First-principles data

Ca2OTe (space group P4/nmm), holes
functional: HSE06 + spin-orbit coupling
Seebeck coefficient at 900 K (doping 1e+18 per cm³): 657 μV/K
Seebeck coefficient at 900 K (doping 1e+19 per cm³): 459 μV/K
Seebeck coefficient at 900 K (doping 1e+20 per cm³): 265 μV/K
Seebeck coefficient at 900 K (doping 1e+21 per cm³): 101 μV/K

Zn3WN4 (space group Pmn21)
functional: r2SCAN meta-GGA
highest polar longitudinal frequency: 890 cm-1

In<sub>5</sub>S<sub>5</sub>Br (space group Pmn2<sub>1</sub>), absolute temperature 300 K
functional: r2SCAN meta-GGA
median speed (heat carriers along the worst direction): 1.0 km/s
median lifetime (heat carriers along the worst direction): 7.4 ps

TaOF<sub>3</sub> (space group Cmcm), absolute temperature 300 K
functional: r2SCAN+rVV10
median free path (heat carriers): 15 nm
median speed (heat carriers): 4.2 km/s
median lifetime (heat carriers): 3.2 ps

SrLaAuTe<sub>2</sub>Se (space group Cmcm), positive charge carriers (holes)
functional: r2SCAN + spin-orbit coupling
remark: The undoped crystal's own electrons and holes change the coefficient by 10 μV/K or more up to 10¹⁸ per cm³ at 900 K, and the second set's often at heavier doping and lower temperature too. Those values hang on the gap, and on giving electrons and holes the same relaxation time. r2SCAN usually makes a gap too narrow. HSE06 gives these bands a gap of 1.34 eV
Seebeck coefficient at 600 K (doping 1e+18 per cm³): 560 μV/K
Seebeck coefficient at 600 K (doping 1e+19 per cm³): 366 μV/K
Seebeck coefficient at 600 K (doping 1e+20 per cm³): 192 μV/K
Seebeck coefficient at 600 K (doping 1e+21 per cm³): 71 μV/K

BaGaAlO<sub>4</sub> (space group C2)
functional: r2SCAN meta-GGA
mean on site force constant (Ba): 88 N/m
mean on site force constant (Ga): 395 N/m
mean on site force constant (Al): 464 N/m
mean on site force constant (O): 247 N/m

Mg4MnO5 (space group C2/m)
functional: r2SCAN+U and HSE06
electronic permittivity: 3.28
ionic permittivity: 8.37
refractive index: 1.81
birefringence: 0.006
reflectance below the gap: 0.083
electronic polarisability: 9.94 Å³ per formula unit

Bi<sub>2</sub>In<sub>2</sub>Se<sub>5</sub> (space group P-3m1), conduction-band electrons
functional: r2SCAN + spin-orbit coupling
remark: The undoped crystal's own electrons and holes change the coefficient by 10 μV/K or more up to 10²¹ per cm³ at 300 K, up to 10²¹ at 600 K and up to 10²¹ at 900 K, and the second set's often at heavier doping and lower temperature too. Those values, of which some even have their sign reversed, hang on the overlap, and on giving electrons and holes the same relaxation time. r2SCAN can close a real gap. HSE06 gives these bands no gap
Seebeck coefficient at 600 K (doping 1e+18 per cm³): 3 μV/K
Seebeck coefficient at 600 K (doping 1e+19 per cm³): 3 μV/K
Seebeck coefficient at 600 K (doping 1e+20 per cm³): -2 μV/K
Seebeck coefficient at 600 K (doping 1e+21 per cm³): -40 μV/K